First-principles data

- Ag4KF4 in Cmmm, orthorhombic: r²SCAN magnetic moment per atom 0.00 μB per atom
- AlNiTi in P-62m, hexagonal: r²SCAN magnetic moment per atom 0.00 μB per atom
- Ga2CoMn5 in Pmn21, orthorhombic: r²SCAN magnetic moment per atom 0.00 μB per atom
- LaNa5Se4 in I222, orthorhombic: r²SCAN+rVV10 magnetic moment per atom 0.00 μB per atom
- BeOsV2 in Ama2, orthorhombic: r²SCAN magnetic moment per atom 0.00 μB per atom
- TlNi2Y in Pmma, orthorhombic: r²SCAN magnetic moment per atom 0.00 μB per atom
- IrF6 in R-3, rhombohedral: HSE06 magnetic moment per atom 0.00 μB per atom
- Ru2La in P63/mmc, hexagonal: PBEsol magnetic moment per atom 0.00 μB per atom
- PtZnF6 in R-3, rhombohedral: HSE06 magnetic moment per atom 0.00 μB per atom
- C14 Co3Nb2Si: r²SCAN (remark: the magnetic order is undecided) magnetic moment per atom 0.00 μB per atom
- Lu3RbCs2O6 in Cmcm, orthorhombic: HSE06 magnetic moment per atom 0.00 μB per atom
- SrTlCs2Br5 in Cmc21, orthorhombic: r²SCAN magnetic moment per atom 0.00 μB per atom
- Ni3KAs2 in C2/m, monoclinic: r²SCAN magnetic moment per atom 0.00 μB per atom
- VCuF4 in I41md, tetragonal: r²SCAN+rVV10 magnetic moment per atom 0.33 μB per atom
- Hg3Cs2S4 in Ibam, orthorhombic: r²SCAN+rVV10 magnetic moment per atom 0.00 μB per atom
- Tl2CuRhBr6 in Fm-3m: r²SCAN+rVV10 magnetic moment per atom 0.00 μB per atom